TaN(001)/m-HfO$_2$(001)/TaN(001) stack, N atom (bonded to 5 Ta at 2.12 to 2.32 Å; in the electrode's outer plane) in a stack by LAK ΔSCF on r2SCAN geometries (remark: atoms' shifts narrowly missed their lab check; one small model of the interface; the stack has a lower, rebuilt form) => E$_B$(N 1s) relative to E$_F$, calibrated to one measured peak 397.69 eV, N 1s binding energy shift relative to the average peak position in the electrode interior 0.06 eV
Ta diffusion in bulk hcp Ru by DFT (PBEsol) (remark: the same calculation in r2SCAN missed its lab check) => excess energy of Ta on a substitutional site over the most favorable Ta configuration there 0.00 eV, substitutional tantalum–ruthenium vacancy pair energy relative to the most stable tantalum state there 2.92 eV
Rh [Fm-3m], under a constant hydrostatic pressure of 8 GPa, in shear on (111) along [11-2], other stresses relaxed, stress and strain counted from the hydrostatic state by DFT (r2SCAN) => strain normal to the shear plane at 1.4% shear strain 0.0 %, strain normal to the shear plane at 3.5% shear strain 0.1 %, strain normal to the shear plane at 7% shear strain 0.3 %, strain normal to the shear plane at 10.5% shear strain 0.8 %, strain normal to the shear plane at 12.2% shear strain 1.1 %, strain normal to the shear plane at 14% shear strain 1.4 %
dissociation of adsorbed SiCl into adsorbed Cl and adsorbed Si on the Si-terminated TaSi$_2$(10$\bar{1}$2) surface by RPBE//rev-vdW-DF2 (remark: DFT didn't follow the whole path) => E$_a$ from the adsorbed reactant 0.87 eV
Si2N2O [Cmc21], N on O's site next to O on N's site, charge -2, atom: O with 3 Si at 1.76 to 2.27 Å, part of the defect by PBEsol ΔSCF on r2SCAN geometries (remark: such values missed their lab check) => ΔE$_B$(O 1s) relative to the perfect crystal -3.72 eV
N$_2$H$_4$(ads) → NH$_2$NH(ads) + H(ads) on the Mo(110) surface by rev-vdW-DF2 => transition-state N–H bond length for the bond being broken 1.30 Å, abs(ν$_{imag}$) at the TS, rigid slab 1188 1/cm, net charge on the adsorbate at the saddle point (Bader partitioning) -0.30 e, zero-point energy correction to the forward activation energy -0.17 eV
polar orthorhombic (Pca21) ZrO2 with Ca on 3.12% of the cation sites, compensating vacancies on 1.56% of the O sites and uncompensated vacancies on 1.56% of the O sites, stress-free, one quasi-random Zr31CaO62 cell by DFT-LDA (remark: not checked against measurements) => bulk modulus (Voigt–Reuss–Hill average) 217 GPa, shear modulus (Voigt–Reuss–Hill average) 99 GPa
In-doped AlN in the planar-constrained layered hexagonal phase (25% cation substitution, dopants sequentially filling neighboring (0001) planes), no external stress, supercell composition Al$_{36}$In$_{12}$N$_{48}$ by DFT (r2SCAN) (remark: not checked against measurements) => unit-cell dimension a 3.442 Å, c 4.396 Å
H-terminated Ge(100)-(2×1) (one H per dimer atom), etch step (*Ge)2(*GeH)GeH + CF2(g) → (*Ge)2GeH-CF2-*GeH (CF2 inserting into the Ge-Ge dimer bond), in-plane cell area of 1.28 nm² by r2SCAN+rVV10 => Δμ$_z$ per cell (TS − initial surface, z pointing out of the surface) -0.01 e Å, TS Hirshfeld charge (reacting C atom) 0.12 e, Δμ$_⊥$ per cell (initial surface → adsorbed products, outward positive) -0.21 e Å
initial complex formed between HfCl$_4$ and SiF$_2$ in the gas phase en route to the insertion product Hf(SiClF$_2$)Cl$_3$, spin multiplicity 1 by ωB97M-V//ωB97X-D3(BJ) (remark: not checked against measurements) => H(298 K) − ΣH(free reactants, 298 K) -38.8 kJ mol⁻¹
gaseous MoFCl2, name: dichlorofluoromolybdenum by B2GP-PLYP-D3(BJ)//ωB97X-D3(BJ) (remark: not checked against measurements) => vertical ionization energy 9.27 eV, ionization energy (adiabatic) 9.01 eV, E(neutral) − E(anion) with both at the neutral equilibrium geometry 1.38 eV, adiabatic electron affinity E$_{ea}$ 2.07 eV, vertical photodetachment energy of the anion 2.88 eV
isolated system of one neutral zinc atom and one neutral krypton atom, most stable electronic state found within the spin-unrestricted approach by scalar-relativistic r2SCAN => ⟨S^2⟩ at 0.6 Å separation 2.05, ⟨S^2⟩ at 0.7 Å separation 0.00, ⟨S^2⟩ at 0.8 Å separation 0.00, ⟨S^2⟩ at 0.9 Å separation 0.00, ⟨S^2⟩ at 1 Å separation 0.00, ⟨S^2⟩ at 1.1 Å separation 0.00
Si-terminated hexagonal MoSi$_2$(10$\bar{1}$1) with adsorbed SiF$_2$ by rev-vdW-DF2 (remark: this method missed its lab check) => binding energy to the surface (negative if bound) -2.14 eV, formation energy relative to HF(g), SiH$_4$(g) and H$_2$(g) -3.24 eV
HF adsorbed on fluorinated bixbyite Y$_2$O$_3$(111) with 9.3 F per nm², molecular adsorption, coverage 0.52 nm⁻² by r2SCAN+rVV10 (remark: one of several forms of this termination; at best metastable, as a reacted form is lower in r2SCAN+rVV10) => adsorbate net charge from Bader analysis -0.04 e, adsorbate-induced shift of the vacuum level 0.15 eV
Σ19 (331)[1$\bar{1}$0] STGB in CsCl-type IrAl by DFT (PBEsol) (remark: not checked against measurements) => GBE (grain boundary energy) 1.626 J m⁻²
P42/nmc-phase Hf$_{0.5}$Zr$_{0.5}$O$_2$ whose cation sites are 6.25% Lu and whose O sites are 1.56% vacant, the vacancies compensating the dopant, fully relaxed, single Hf$_{15}$Zr$_{15}$Lu$_2$O$_{63}$ SQS by DFT (r2SCAN) (remark: the same calculation in r2SCAN+rVV10 missed its lab check) => mean static relative permittivity at constant strain 59.0, lowest principal static dielectric constant at constant strain 19.9, middle principal static relative permittivity at fixed strain 65.7, largest principal static dielectric constant at fixed strain 91.2
dried a-SiO$_2$ with strained, exposed Si atoms and 1.4 free OH groups per nm², C atom (bonded to 2 H, N and C; one of 4 alike) of intact adsorbed Hf(NEtMe)4, 0.69 nm⁻² coverage by r2SCAN+rVV10 (remark: one small patch, and a learned potential made the glass; the surface is metastable, as it has a lower form; at best metastable, as a reacted form is lower) => shortest C–H bond length 1.09 Å, length of the longest carbon–hydrogen bond 1.10 Å, bond distance R(C–N) 1.48 Å, C–C bond length 1.53 Å, height above the topmost non-hydrogen atom of the adsorbate-free surface 1.3 Å
a-HfO$_2$ slab with 6.7 surface OH per nm², tetrakis(dimethylamido)hafnium adsorbed on a full inhibitor layer of CF3COOH (bound by CF3COOH + OH* → C2O2F3* + H2O; 4.2 per nm²), less one molecule per cell,, supercell area of 1.19 nm² by transition-state theory on HSE06-D3(BJ)//r2SCAN+rVV10 (remark: not checked against measurements; one patch of a glass that a learned potential made; with estimated vibrations) => Arrhenius activation energy E$_a$,des for desorption of the intact molecule, T = 250 °C 0.76 eV, common logarithm of k$_{des}$ in s⁻¹ for the molecularly adsorbed species leaving intact at 150 °C 10.0, common logarithm of k$_{des}$ in s⁻¹ for the molecularly adsorbed species leaving intact at 250 °C 11.7, common logarithm of k$_{des}$ in s⁻¹ for the molecularly adsorbed species leaving intact at 350 °C 12.9
an isolated pair of neutral Ti and Lu atoms, lowest electronic state found, head-on collision, by centre-of-mass energy by scalar-relativistic MP2 (remark: not checked against measurements; less sure, as one determinant describes the pair poorly) => r$_{min}$(E = 1 eV) 1.905 Å
gaseous InEt(hmds), name: (bis(trimethylsilyl)amido)(ethyl)indium by binary-encounter-Bethe (BEB) theory on Hartree-Fock orbitals with an ωB97M-V threshold (remark: not checked against measurements) => electron-impact TICS at 50 eV 33.0 Å², electron-impact TICS at 70 eV 34.8 Å², electron-impact TICS at 100 eV 33.7 Å², electron-impact TICS at 200 eV 26.6 Å², electron-impact TICS at 500 eV 15.6 Å², electron-impact TICS at 1000 eV 9.46 Å²
4H-silicon carbide, Si-site Mg (Mg$_{Si}$), 4H polytype, charge +1, spin 3/2, on the quasi-cubic site of Si, about C3v symmetry, nucleus: Mg with 4 C at 2.11 to 2.16 Å, part of the defect, 2.11 Å from the atom with the most spin by DD-PBE0 on HSE06 geometries (remark: the isotropic part lacks core polarization) => ²⁵Mg isotropic hyperfine coupling constant 8.52 MHz, b(²⁵Mg) = (A∥ − a)/2 0.07 MHz
TiCl$_4$ on AlN(0001) covered by F at three-quarters of a monolayer, counted per top Al atom, molecular adsorption, coverage 1.00 nm⁻² by r2SCAN+rVV10 (remark: not checked against measurements; the slab has an unscreened polarization field; a bond of the surface opens) => ΔE$_{ads}$ (negative means binding) -2.75 eV
GaCl adsorbed on the clean Cu(111) surface, molecular adsorption, coverage 1.14 nm⁻² by r2SCAN+rVV10 => adsorbate net charge from Bader analysis 0.17 e, ΔWF on adsorption 0.35 eV
metal/barrier/metal stack of fcc Ir(111), 4 atomic planes of NaCl-structure HfN(001), and fcc Ir(111), stack listed bottom to top, 5:3:5 surface unit cells, maximum strain 2.7%, twist between close-packed rows of successive crystals 14° then 14°, leads aligned by r2SCAN + Landauer transport (remark: this method missed its lab check on sharp joins of pure metals; an idealized interface) => RA 25.8 fΩ m², average reflection probability R 98.0 %, Landauer conductance per unit area 0.03803 ×10¹⁵ S/m²
single Ti adatom on suspended graphene containing a divacancy with its 4 edge atoms alternately replaced by N and O, at the site where it adsorbs by r2SCAN+rVV10 (remark: this method missed its lab check) => perpendicular distance from the mid-plane of the sheet 0.81 Å
gallium nitride (GaN), Ga-site Cu (Cu$_{Ga}$), charge -1, spin 1/2, about Cs symmetry, nucleus: Ga with 4 N at 1.92 to 1.97 Å, 3.14 Å from the atom with the most spin by hybrid DFT (HSE06) (remark: the isotropic part lacks core polarization) => principal value of A(⁶⁹Ga) closest to zero -18.1 MHz, ⁶⁹Ga A-tensor eigenvalue of intermediate magnitude -19.8 MHz, ⁶⁹Ga A-tensor eigenvalue of largest magnitude -21.1 MHz
isolated system of one neutral krypton atom and one neutral palladium atom, most stable electronic state found within the spin-unrestricted approach by scalar-relativistic LDA (remark: unlike r2SCAN's) => net number of unpaired electrons at 0.4 Å 2
V_O at the 180° (010) domain wall in orthorhombic Pca2_1 Hf$_{0.5}$Zr$_{0.5}$O$_2$, with the tetragonal pattern reversed and the polar layers in register, which is locally Pbca, cations ordered in planes that alternate along c, at +1% biaxial strain across the polar axis, charge +2, defect at (0.25, 0.25, 0.25) of the non-polar parent's cell, 4-fold O site, one defect per 53 Å² of wall, wall moving with oxygen crossing the cation plane by PBEsol on r2SCAN+rVV10 geometries (remark: not checked against measurements) => DW migration barrier, defect-free, same wall area 0.762 eV
clean (111) surface of platinum, reaction Ru(tmm)(CO)3 → C7H5O3Ru* + H* (by C-H scission; Ru(tmm)(CO)3 = tricarbonyl(trimethylenemethane)ruthenium) at a full inhibitor layer of ethanol (bound by EtOH → C2H5O* + ½ H2; 4.2 per nm²), less one molecule per cell,, cell footprint 1.67 nm², gas pressure set to 10 Pa by transition-state theory on optB88-vdW//r2SCAN+rVV10 (remark: not checked against measurements; with estimated vibrations) => Arrhenius activation energy at 250 °C, relative to the adsorbed state 1.29 eV, log10 of the forward rate constant from the adsorbed state (s⁻¹) at 250 °C -0.7, log10(k$_{rev}$/s⁻¹) at 250 °C 7.7, log10 of the reactive sticking probability at 250 °C -11.7
Pd2In [Pnma], r2SCAN structure, axes b < a < c by LAK + Boltzmann transport with a constant mean free path (remark: the same calculation in r2SCAN missed its lab check; the mean Hall coefficient's sign depends on the scattering that is assumed; so anisotropic that a polycrystal's value can lie far from the mean) => ordinary Hall effect (OHE) coefficient in a weak a-axis magnetic field at 295 K (negative for electrons) 0.699 ×10⁻¹⁰ m³/C, ordinary R$_H$ at 295 K (H ∥ b, low-field limit, negative if electron-like) -3.58 ×10⁻¹⁰ m³/C, R$_H$ (ordinary, B → 0, B ∥ c, T = 295 K, negative if electron-like) 1.52 ×10⁻¹⁰ m³/C, ordinary R$_H$ at 295 K (low-field limit, directional average, negative if electron-like) -0.454 ×10⁻¹⁰ m³/C
bare TiN(100), intact adsorbed AlMe2(OiPr), coverage 0.86 per nm² by r2SCAN on r2SCAN+rVV10 geometries => post-adsorption work function φ 2.66 eV
binding of neutral C$_7$H$_5$NO$_4$ to [Ti(OH)$_4$(H$_2$O)$_2$] in water yielding [TiO(C$_7$H$_3$NO$_4$)(H$_2$O)$_3$] and 2 H$_2$O, ligand, in any protonation state: dipicolinate by ωB97M-V/C-PCM//B3LYP-D4 with no outer waters (remark: not checked against measurements, and ωB97M-V/SMD's mean absolute error on binding constants is 8.1 log units) => logarithm of the equilibrium constant (log_10 K) at 25 °C 14.1